Computed values

[GGA-PBE] Co2PdPtNi2 (P3m1), 1 + 1 superlattice: net magnetic moment = 0.9 μB per atom
[DFT-LDA] ordered MnAs₀.₅P₀.₅ (Pmc2₁, #26), (1+1) SL: net magnetic moment = 0.7 μB per atom
[GGA-PBE] V-Mn-Sn-Pb compound V₃Mn₃SnPb (P-6m2, #187), (1+1) SL: net magnetic moment = 0.3 μB per atom
[GGA-PBE] In-Mn-Ni compound In₂MnNi (P4/mmm, #123): net magnetic moment = 0.8 μB per atom
[LDA (VWN)] VSSe, two-dimensional structure, bilayer, 180° twist, Se on top of V: net magnetic moment = 0.0 μB per atom
[r²SCAN] Fe-Pt-Pd-Ni compound Fe₂Pt₃PdNi₂ (Pmm2, #25): net magnetic moment = 1.3 μB per atom
[DFT-LDA] ZnMnSeS (P3m1, #156), (2+2) SL: net magnetic moment = 1.2 μB per atom
[GGA-PBEsol] Fe-Co-Ni-Pt compound Fe₄CoNiPt₂ (Pmmm, #47), (1+1) SL (remark: doubtful): net magnetic moment = 1.7 μB per atom